{"formula": "gas-phase ion-pair formation e⁻ + Si(NMe2)3(OEt) → Si(NMe2)3⁺ + OEt⁻ + e⁻", "xc": "ωB97M-V//ωB97X-D3(BJ)", "remark": "not checked against measurements", "thermochemical threshold energy at 0 K [eV]": 8.46}
{"formula": "ordered Hf0.5Zr0.5O2", "sg": "Pc", "case": "Ti_Hf, polar orthorhombic phase, Hf and Zr in alternate (001) planes, charge -1, spin 1/2, about C1 symmetry, nucleus: O with 2 Zr at 2.11 to 2.22 Å, 1 Ti at 2.14 Å and 1 Hf at 2.23 Å, 2.14 Å from the atom with the most spin", "xc": "r2SCAN on HSE06 geometries", "remark": "in a test radical the isotropic part was over 25% off the all-electron value", "isotropic ¹⁷O hyperfine coupling a [MHz]": 1.62, "axial ¹⁷O hyperfine coupling b (A∥ = a + 2b) [MHz]": -1.25}
{"formula": "gas-phase dissociation BH3(SMe2) → BH2(SMe2) + H", "xc": "CCSD(T)//ωB97X-D3(BJ)", "remark": "not checked against measurements", "bond dissociation energy at 0 K [eV]": 4.03}
{"formula": "AlZr", "sg": "Cmcm", "case": "Al_i", "xc": "RPBE + transition-state theory with r2SCAN vibrations", "remark": "the same calculation in r2SCAN missed its lab check on diffusion in compounds", "log10 of the defect's own diffusion coefficient in cm²/s at 300 °C (along c)": -12.1}
{"formula": "non-crystalline As2Se3", "case": "reaction As-Se + H2O → As-OH + H-Se of one molecule with one As-Se bond, avg. over 3 typical bond sites", "xc": "PBE0-D3(BJ) on r2SCAN+rVV10 geometries", "remark": "barely checked against measurements; a learned potential made the glass; probably about 0.2 eV too low, to judge by coupled cluster on molecules; at some sites the attacked bond doesn't fully break", "transition-state energy (relative to the free gas and the empty glass) [eV]": 1.35, "activation barrier (from the molecule's lowest state beside the bond) [eV]": 1.57}
{"formula": "clean β-Si3N4(0001) surface", "case": "band of the twist of CH2 bonded to C and N (mixed with the wag of CH2 bonded to C and N; the higher in wavenumber of 2 such; 3 modes per cell) at the reacting site after the step Hf(NEtMe)4 → Hf(NEtMe)3* + NEtMe*, 1.5 nm² per periodic cell", "xc": "r2SCAN+rVV10", "remark": "the product may have lower forms", "share of the named motion in the band [%]": 49}
{"formula": "Ru2Si", "sg": "Pnma", "case": "exchange of a host Ru atom with a neighboring Ru vacancy, 2.76 Å hop, Δr = (-0.18, -0.5, -0.22) in fractional coordinates, Ru 4c site (NN Si, 2.45 Å) → Ru 4c site (NN Si, 2.44 Å)", "xc": "RPBE + a wind-force scattering model", "remark": "the same calculation in r2SCAN missed its lab check; its sign is often wrong in transition metals", "electron-wind coefficient K, the wind's effective charge times the resistivity (negative if pushed along the electron flow) (current along the jump) [μΩ cm]": 41}
{"formula": "H3PO4-assisted hydrolysis of the Ge–Si bond in the SiGe cluster model GeH2(SiH3)-SiH3 in aqueous solution", "case": "3 extra explicit H2O, [etchant] = 1 M, direct route, no adduct", "xc": "ωB97M-V/SMD//B3LYP-D4", "remark": "this method missed its lab check; the change with temperature is unreliable; ωB97M-V's barriers for Ge and SiGe are far above those from measured etch rates", "Gibbs energy barrier at 80 °C (largest rise from the reactants or any minimum reached first) [kJ/mol]": 217.4, "log10 of the Eyring rate per bond in s⁻¹ (80 °C, 1 mol/L of etchant)": -19.3, "Gibbs energy barrier at 160 °C (largest rise from the reactants or any minimum reached first) [kJ/mol]": 232.3, "log10 of the Eyring rate per bond in s⁻¹ (160 °C, 1 mol/L of etchant)": -15.1}
{"formula": "the reaction CH2OH* → HCHO* + H* on W(110)", "xc": "rev-vdW-DF2", "remark": "not checked against measurements", "reaction energy (each species adsorbed separately) [eV]": -1.27}
{"formula": "Pca2₁ HfO2 with 3.12% Ta on cation sites and 1.56% N on anion sites", "case": "zero stress, single Hf31TaO63N SQS, single domain, axis 1 ∥ long axis, axis 3 ∥ P (fluorite reference)", "xc": "r2SCAN+rVV10", "remark": "not checked against measurements", "elastic constant C44 [GPa]": 99, "elastic constant C55 [GPa]": 100, "elastic constant C66 [GPa]": 142}
{"formula": "bare Ru(0001)", "case": "reaction Hf(NMe2)4 → C8H23HfN4* + H* (by C-H scission; Hf(NMe2)4 = tetrakis(dimethylamido)hafnium) at a full inhibitor layer of thiophene (bound by thiophene → C4H4S*; 2.5 per nm²), 1.57 nm² cell", "xc": "optB88-vdW//r2SCAN+rVV10", "remark": "not checked against measurements", "transition-state energy (relative to the separated reactants) [eV]": -0.51, "activation barrier (from the adsorbed state) [eV]": 0.58, "shift of the transition-state energy by the inhibitor (inhibited less uninhibited surface, each at its best site) [eV]": 2.22, "reaction energy (from the separated reactants to the adsorbed products) [eV]": -0.68}
{"formula": "cyclo[C(CH2CH3)(SiCl3)CHCHCHCH](ads) → cyclo[C(CH2CH3)(SiCl2)CHCHCHCH](ads) + Cl(ads) over Si-terminated NiSi2 (111)", "xc": "optB88-vdW//rev-vdW-DF2", "remark": "the same calculation in rev-vdW-DF2 missed its lab check", "activation barrier from the adsorbed reactant [eV]": 1.28, "energy of the transition state relative to the gas-phase reactant [eV]": 0.22}
{"formula": "gaseous CH2CHO⁺", "case": "singlet, rearranged, cation of: vinoxy radical", "xc": "ωB97X-D3(BJ)", "shortest C-H distance [Å]": 1.086, "C-C distance [Å]": 1.430, "shortest C-O distance [Å]": 1.233}
{"formula": "2H-molybdenum ditelluride", "sg": "P6_3/mmc", "case": "Si_Mo", "xc": "DD-RSH-CAM", "highest stable charge [e]": 1}
{"formula": "palladium–cadmium neutral-atom pair in isolation", "case": "lowest electronic state found, unrestricted calculation", "xc": "scalar-relativistic r2SCAN", "expectation value of S² (0.8 Å apart)": 0.00, "expectation value of S² (0.9 Å apart)": 0.00, "expectation value of S² (1 Å apart)": 6.01, "expectation value of S² (1.1 Å apart)": 2.21, "expectation value of S² (1.2 Å apart)": 2.01, "expectation value of S² (1.3 Å apart)": 0.00}
{"formula": "amorphous Ga2O3 (a-Ga2O3)", "case": "O atom (neighbours Ga at 1.84 Å (which has 4 O), Ga at 1.84 Å (4 O), Ga at 2.00 Å (5 O)), defect-free, melt-quenched sample 4", "xc": "HSE06 ΔSCF on r2SCAN geometries", "remark": "not checked against measurements; a learned potential made the glass", "core-level O 1s binding-energy shift (relative to its element's mean in the defect-free film) [eV]": 0.14}